Computed values

1. trigonal TiSe2(0001) deposited on hexagonal Ru(0001): r2SCAN+rVV10 interface separation energy 1.78 J/m^2, closest atomic contact across the interface 2.44 Å, interfacial contact potential 0.408 eV
2. rhombohedral MgPSe3(0001) deposited on cubic Ge(111): r2SCAN+rVV10 interface separation energy 0.322 J/m^2, closest atomic contact across the interface 3.15 Å, potential step due to the interface dipole -0.330 eV
3. cubic CaS(100) deposited on InSe(0001) [P6_3/mmc]: r2SCAN+rVV10 interface separation energy 0.268 J/m^2, closest atomic contact across the interface 3.40 Å, potential step due to the interface dipole -0.190 eV
4. chalcopyrite CaGeN2(101) deposited on cubic Rb2Te(111): r2SCAN+rVV10 interface separation energy 0.726 J/m^2, closest atomic contact across the interface 2.73 Å, potential step due to the interface dipole 0.349 eV
5. Fm-3m YH2(111) on R-3 La4Ti3O12(0001): r2SCAN+rVV10 (remark: this method failed a lab check: work of separation) interface separation energy 0.790 J/m^2
6. cubic YSb(100) deposited on monoclinic As2Te3(201): r2SCAN+rVV10 (remark: this method failed a lab check: work of separation) interface separation energy 0.408 J/m^2
7. monoclinic Lu2WO6(100) deposited on cubic FeS2(100): r2SCAN+rVV10 interface separation energy 0.989 J/m^2, closest atomic contact across the interface 1.97 Å, potential step due to the interface dipole -0.671 eV
8. Im-3m Li(100) on Pm-3n Nb3Pt(100): r2SCAN+rVV10 interface separation energy 2.26 J/m^2, closest atomic contact across the interface 2.55 Å, interfacial contact potential -1.37 eV
9. cubic LaB6(111) deposited on SiO2(101) [I-42d]: r2SCAN+rVV10 (remark: this method failed a lab check: work of separation) interface separation energy 0.590 J/m^2
10. Pm-3m RuAl(100) on C2/m Ga4GeO8(20-1): r2SCAN+rVV10 (remark: this method failed a lab check: work of separation) interface separation energy 1.24 J/m^2
11. bcc Ta(110) deposited on δ-ZnCl2(110), coincidence cell 3: r2SCAN+rVV10 (remark: this method failed a lab check: work of separation) interface separation energy 1.60 J/m^2
12. trigonal Ta2C(10-10) deposited on tetragonal Nb4O5(101): r2SCAN+rVV10 interface separation energy 3.79 J/m^2, closest atomic contact across the interface 2.06 Å, interfacial contact potential 0.570 eV
13. tetragonal InGaSb2(112) [zincblende (110)] deposited on orthorhombic Na2PtO2(001): r2SCAN+rVV10 interface separation energy 0.477 J/m^2, closest atomic contact across the interface 2.30 Å, potential step due to the interface dipole 1.57 eV
14. bcc Na(111) deposited on cubic YB6(111): r2SCAN+rVV10 interface separation energy 0.993 J/m^2, closest atomic contact across the interface 2.67 Å, interfacial contact potential -1.60 eV
15. rhombohedral NaInSe2(01-12) deposited on cubic GaAs(111)B, coincidence cell 3: r2SCAN+rVV10 interface separation energy 0.960 J/m^2, closest atomic contact across the interface 2.37 Å, potential step due to the interface dipole -0.589 eV
16. Fm-3m Pt(110) on Pn-3m Ag2O(110): r2SCAN+rVV10 (remark: this method failed a lab check: work of separation) interface separation energy 2.41 J/m^2